## Cu at the Σ9 (114)[11̄0] symmetric tilt grain boundary in fcc Ir, 0.8 solute atoms/nm²
GGA-PBEsol results
remark: the same calculation in r2SCAN missed its lab check; a lower structure may exist
segregation energy from its most stable site in bulk Ir (negative if bound) (most stable site): -0.49 eV

## Hf diffusion along the coincidence interface of Ir(111) with Ti-terminated TiN(111), matched at 16:13 surface cells, rotated by 13.9°, TiN strained by 0.8% and 0.8%
GGA-PBEsol results
remark: the same calculation in r2SCAN missed its lab check; an idealized interface; metastable, as the host can rebuild around the defect
segregation energy from its most stable site in bulk Ir (negative if bound): -0.01 eV

## Th diffusion along the coincident-site Ir(111)/Al₂O₃(0001) heterointerface (Al-terminated α-Al₂O₃), 3:1 lattice match, 30° rotation, strains of -1.1% and -1.1% in Al₂O₃
GGA-PBEsol results
remark: the same calculation in r2SCAN missed its lab check; an idealized interface; the cell's two interfaces act on each other across the thin layer
segregation energy from its most stable site in bulk Ir (negative if bound): -2.98 eV

## C diffusion along the coincidence interface of Ir(111) with Ta-terminated WC-type TaN(0001), 16:13 lattice match, 13.9° rotation, strains of 2.7% and 2.7% in TaN
RPBE results
remark: the same calculation in r2SCAN missed its lab check; an idealized interface
segregation energy from its most stable site in bulk Ir (negative if bound): -1.93 eV

## in-plane W diffusion along the coincidence interface between Ir(111) and Si-terminated 3C-SiC(111), 4:3 lattice match, 30° rotation, strains of 1.9% and 1.9% in SiC
RPBE results
remark: the same calculation in r2SCAN missed its lab check; an idealized interface
segregation energy from its most stable site in bulk Ir (negative if bound): -0.06 eV